Computed values

DFT-r2SCAN run on amorphous Ga-Zn oxide (Ga:Zn = 1:1), Ga atom (with a share of the trapped electrons; neighbours O at 1.81, 1.86 and 1.88 Å; nearest metal Zn at 2.60 Å; 1.24 Å from the defect) at an O vacancy (charge 0; the missing O was bonded to 2 Ga and 1 Zn; nearest metals Ga at 1.2 Å, Ga at 1.6 Å, Zn at 2.1 Å, Zn at 2.8 Å and Ga at 3.2 Å) (remark: such values missed their lab check; a learned potential made the glass; the sign means little, as η is near 1) finished: ⁷¹Ga quadrupolar coupling constant C_Q = -11.7 MHz, quadrupolar asymmetry parameter ηQ = 0.93
HSE06 on r2SCAN geometries run on Ga₂O₃ in the amorphous phase, Ga atom (bonded to 4 O; 2.74 Å from the defect) at an O vacancy (charge 0; the missing O was bonded to 3 Ga; nearest metals Ga at 1.6 Å, Ga at 1.6 Å, Ga at 2.7 Å, Ga at 3.1 Å and Ga at 3.6 Å) (remark: such values missed their lab check; a learned potential made the glass) finished: ⁷¹Ga quadrupolar coupling constant C_Q = -11.2 MHz
HSE06 on r2SCAN geometries run on amorphous In-Ga-Zn oxide (In:Ga:Zn = 1:4:1), Ga atom (with a share of the trapped electrons; neighbours O at 1.96, 2.01 and 2.03 Å; nearest metal Ga at 3.11 Å; 1.55 Å from the defect) at an O vacancy (charge 0; the missing O was bonded to 1 In and 3 Ga; nearest metals Ga at 1.5 Å, Ga at 2.0 Å, Ga at 2.4 Å, In at 2.5 Å and Ga at 3.2 Å) (remark: such values missed their lab check; a learned potential made the glass) finished: ⁷¹Ga quadrupolar coupling constant C_Q = -29.4 MHz, quadrupolar asymmetry parameter ηQ = 0.56
DFT-r2SCAN run on non-crystalline In–Ga–Zn oxide with [In]:[Ga]:[Zn] = 3:2:1, Ga atom (bonded to 4 O; 3.43 Å from the defect) at interstitial H (charge +1; as a hydroxyl; nearest metals In at 2.4 Å, In at 2.6 Å, Ga at 3.0 Å, In at 3.1 Å and In at 3.3 Å) (remark: such values missed their lab check; a learned potential made the glass) finished: ⁷¹Ga quadrupolar coupling constant C_Q = 10.2 MHz, quadrupolar asymmetry parameter ηQ = 0.09
HSE06 on r2SCAN geometries run on non-crystalline In–Ga–Zn oxide with [In]:[Ga]:[Zn] = 1:2:1, Ga atom (bonded to 4 O; 3.14 Å from the defect) at interstitial H (charge -1; as H on metal; nearest metals Ga at 1.6 Å, Zn at 2.2 Å, Zn at 2.6 Å, Ga at 3.1 Å and Ga at 3.2 Å) (remark: such values missed their lab check; a learned potential made the glass; usually not the lowest form at this charge; includes a lasting rearrangement of the glass) finished: ⁷¹Ga quadrupolar coupling constant C_Q = 13.0 MHz
HSE06 on r2SCAN geometries run on amorphous In-Ga-O with In:Ga = 2:1, Ga atom (bonded to 6 O; 3.61 Å from the defect) at interstitial H (charge +1; as a hydroxyl; nearest metals In at 2.4 Å, In at 2.4 Å, In at 3.0 Å, Ga at 3.1 Å and Ga at 3.1 Å) (remark: such values missed their lab check; a learned potential made the glass) finished: ⁷¹Ga quadrupolar coupling constant C_Q = 9.3 MHz
HSE06 on r2SCAN geometries run on amorphous In-Ga-O with In:Ga = 1:2, Ga atom (bonded to 5 O at 1.86 to 2.05 Å), defect-free, quenched sample 6 (remark: such values missed their lab check; a learned potential made the glass) finished: ⁷¹Ga quadrupolar coupling constant C_Q = 22.9 MHz
HSE06 on r2SCAN geometries run on amorphous Ga-Zn-O with Ga:Zn = 2:1, Ga atom (bonded to 4 O at 1.85 to 1.93 Å), defect-free, quenched sample 4 (remark: such values missed their lab check; a learned potential made the glass) finished: ⁷¹Ga quadrupolar coupling constant C_Q = 14.0 MHz
DFT-r2SCAN run on non-crystalline In–Ga–Zn oxide with [In]:[Ga]:[Zn] = 2:1:2, Ga atom (bonded to 4 O; 3.42 Å from the defect) at an O vacancy (charge +2; the missing O was bonded to 2 In and 1 Zn; nearest metals In at 2.3 Å, Zn at 2.6 Å, Zn at 2.8 Å, In at 2.9 Å and Zn at 3.2 Å) (remark: such values missed their lab check; a learned potential made the glass) finished: ⁷¹Ga quadrupolar coupling constant C_Q = 18.4 MHz, quadrupolar asymmetry parameter ηQ = 0.27
LAK on r2SCAN geometries run on amorphous In-Ga-O with In:Ga = 1:1, Ga atom (bonded to 4 O; 3.78 Å from the defect) at interstitial H (charge -1; as H on metal; nearest metals Ga at 1.5 Å, In at 2.3 Å, Ga at 3.2 Å, In at 3.3 Å and Ga at 3.3 Å) (remark: such values missed their lab check; a learned potential made the glass; usually not the lowest form at this charge) finished: ⁷¹Ga quadrupolar coupling constant C_Q = -9.7 MHz
HSE06 on r2SCAN geometries run on non-crystalline In–Ga–Zn oxide with [In]:[Ga]:[Zn] = 2:1:3, Ga atom (bonded to 4 O at 1.83 to 1.87 Å) (the lower in coupling of 2 such), defect-free, quenched sample 4 (remark: such values missed their lab check; a learned potential made the glass) finished: ⁷¹Ga quadrupolar coupling constant C_Q = 5.4 MHz
HSE06 on r2SCAN geometries run on amorphous Ga-Zn oxide (Ga:Zn = 5:1), Ga atom (bonded to 4 O; 3.07 Å from the defect) at interstitial H (charge +1; as a hydroxyl; nearest metals Ga at 2.3 Å, Ga at 2.4 Å, Ga at 2.6 Å, Zn at 2.6 Å and Ga at 3.1 Å) (remark: such values missed their lab check; a learned potential made the glass; the sign means little, as η is near 1) finished: ⁷¹Ga quadrupolar coupling constant C_Q = -10.1 MHz
DFT-r2SCAN run on amorphous In-Ga-O with In:Ga = 1:5, Ga atom (bonded to 4 O at 1.84 to 1.96 Å), defect-free, quenched sample 6 (remark: such values missed their lab check; a learned potential made the glass) finished: ⁷¹Ga quadrupolar coupling constant C_Q = -28.3 MHz, quadrupolar asymmetry parameter ηQ = 0.66
HSE06 on r2SCAN geometries run on non-crystalline In–Ga–Zn oxide with [In]:[Ga]:[Zn] = 2:3:1, Ga atom (bonded to 5 O at 1.85 to 2.12 Å), defect-free, quenched sample 8 (remark: such values missed their lab check; a learned potential made the glass) finished: ⁷¹Ga quadrupolar coupling constant C_Q = -15.4 MHz
HSE06 on r2SCAN geometries run on non-crystalline In–Ga–Zn oxide with [In]:[Ga]:[Zn] = 1:3:6, Ga atom (bonded to 4 O; 2.94 Å from the defect) at interstitial H (charge -1; as H on metal; nearest metals Zn at 1.6 Å, Zn at 1.8 Å, Zn at 2.6 Å, Ga at 2.9 Å and Ga at 3.4 Å) (remark: such values missed their lab check; a learned potential made the glass; usually not the lowest form at this charge; includes a lasting rearrangement of the glass; the sign means little, as η is near 1) finished: ⁷¹Ga quadrupolar coupling constant C_Q = 15.7 MHz